Compound; Space group; System; Functional; Remark; Result; experimental value
KBiSn2O6; R3; -; r2SCAN; -; "elastic stiffness coefficient c33 205.4 GPa; elastic stiffness coefficient c44 73.94 GPa; Hill-averaged Poisson ratio 0.270; polycrystalline longitudinal sound velocity 5.692 km s⁻¹; transverse wave speed c_T in a polycrystalline solid 3.193 km s⁻¹; Θ_D (elastic) 443.7 K"; -
SrPd2Sn2; P4/nmm; -; optB86b-vdW; doubtful: it includes the strain energy of another functional's geometry; heat of formation -0.74 eV atom⁻¹; -
TiGeO4; I-4m2; -; SevenNet-l3i5+D3(BJ) (machine-learned potential); -; mean atomic volume 11.2 Å³/atom; -
C6Cl2N2S4; P21/c; -; HSE06+D3(BJ); -; "theoretical minimum vertical band gap 1.404 eV; hole effective mass (harmonic mean over directions) 3.207 m₀"; -
ordered LiLuPdSn0.5Si0.5; R3m; -; PBEsol; doubtful; "average high-frequency dielectric constant 20.82; static refractive index n(0) averaged over directions 4.563"; -
Mg2HgSe2Te; Cm; -; PBEsol; doubtful; hole effective mass (harmonic mean over directions) 0.294 m₀; -
CdFeC2O6; R-3; -; PBEsol; -; heat of formation -1.31 eV atom⁻¹; -
Ba2IrPtIn4; Amm2; +1% uniaxial strain along [010]; PBEsol; -; mean atomic volume 25.4 Å³/atom; -
Ba2AsTaO6; Fm-3m; -; revM11; -; "theoretical minimum vertical band gap 8.566 eV; median of the optical transition energies 13.82 eV"; -
ordered Ta0.25Nb0.75N; Cm; -; SCAN; -; D(E) averaged from about 0.4 eV below to about 0.4 eV above E_F 0.197 states/eV per atom; -
NaBaAgSnS4; I-4; -; PBEsol; -; Θ_D (elastic) 210.4 K; -
KAsSe3; Immm; on the lattice of KAsS3; mBEEF; -; theoretical minimum vertical band gap 0.308 eV; -
zinc diiodide (ZnI2); R-3m; -; HSE06+D3(BJ); -; theoretical minimum vertical band gap 3.056 eV; ZnI2 (I41/acd): band gap = 4.75 eV
GdCuO2; R-3m; -; PBEsol+U+SOC; -; "highest spin moment of any atom 6.803 Bohr magnetons; largest orbital moment magnitude on any atom 0.009 Bohr magnetons"; -
PtMo2Se2Te4; P-6m2; -2% biaxial strain in the (0001) plane; MS-PBEl; -; D(E) averaged from about 0.2 eV below to about 0.2 eV above E_F 0.358 states/eV per atom; -
Al6N3As2Bi; Cm; -; r2SCAN-L; doubtful; D(E) averaged from about 0.4 eV below to about 0.4 eV above E_F 0.207 states/eV per atom; -